Computed values

formula; system; method; remark; result
adlayer of MeCp on Al-terminated D023-ZrAl3(110); 1.47 nm² cell; r2SCAN+rVV10//rev-vdW-DF2; not checked against measurements; "average formation energy per adsorbate with respect to CH4 and H2 gases, 0.7 adsorbates/nm² 6.08 eV; average formation energy per adsorbate with respect to CH4 and H2 gases, 1.4 adsorbates/nm² 6.10 eV; average formation energy per adsorbate with respect to CH4 and H2 gases, 2.0 adsorbates/nm² 6.11 eV; average formation energy per adsorbate with respect to CH4 and H2 gases, 2.7 adsorbates/nm² 6.25 eV; average formation energy per adsorbate with respect to CH4 and H2 gases, 4.1 adsorbates/nm² 6.61 eV; average formation energy per adsorbate with respect to CH4 and H2 gases, 4.8 adsorbates/nm² 7.01 eV"
gaseous SeCl(OEt); name: chloro(ethoxo)selenium; binary-encounter-Bethe (BEB) theory on G0W0 levels//ωB97X-D3(BJ); this method missed its lab check; maximum total electron-impact ionization cross section 15.0 Å²